First-principles data

Compound & Symmetry & Theory & Isotropic Eliashberg Tc (r2SCAN) [K] \\
\hline
SrPt2Al & R-3m & isotropic Eliashberg theory in r²SCAN & 0.0 \\
Co₃NiSi₄ & R3 & isotropic Eliashberg theory in r²SCAN & 0.0 \\
Sc3TiB8 & P6/mmm & isotropic Eliashberg theory in r²SCAN & 0.0 \\
Ac₃Os & C2/m & isotropic Eliashberg theory in r²SCAN & 0.6 \\
Pd₂PoTe & P6̄m2 & isotropic Eliashberg theory in r²SCAN & 2.2 \\
Ni₃H₂Se & I4/mmm & isotropic Eliashberg theory in r²SCAN & 0.5 \\
Cr2BeSiB2 & Amm2 & isotropic Eliashberg theory in r²SCAN & 0.0 \\
Er₂Au₂Sn & P4₂/mnm & isotropic Eliashberg theory in r²SCAN & 0.1 \\